DFT results

When a (001)-oriented cubic CsO4Cl surface (16.2 Å slab) is calculated with PBEsol, the surface formation energy is 0.1 J/m2.
We ran PET-OMat-S (machine-learned potential) on a (100)-oriented HfTiN surface (Pmn21) (6.2 Å slab) and found that its surface formation energy is 2.2 J/m2.
When the (11-20) surface of K2PtSi2 (P-3m1) (8.6 Å film) is calculated with PBE (remark: doubtful: the gap is so narrow that the bands may be crossed or inverted), the calculated lowest direct bandgap is 0.041 eV.
We ran PBE on the (001) surface of Pt3Au (C2/c) (9.1 Å film) and found that its surface formation energy is 1.5 J/m2.
When the (11-20) surface of In2PAs (R3m) (4.3 Å film) is calculated with PBE+D3(BJ), the ionization potential is 5.3 eV.
When a (111) slab of CaCd3 (~13 Å thick, outermost Ca replaced by La) is calculated with PBEsol, the mean nearest-neighbor separation is 3.103 Å, the separation of the outermost nuclei along the surface normal is 10.96 Å and the shortest interatomic distance between a substituted site and the remainder of the film is 3.250 Å.
We ran WC on AgPb4 (Ccce) and found that its mean density of states in a window of roughly ±0.4 eV centred on EF is 0.475 states/eV per atom.
We ran PBE0@PBE on a neutral O-site vacancy (VO) (site 4 of 4) in CdZnW2O8 (P2) (supercell of 24 atoms) and found that its calculated largest gap near EF is 3.485 eV and its calculated energy separation between the highest filled and lowest empty states is 3.485 eV.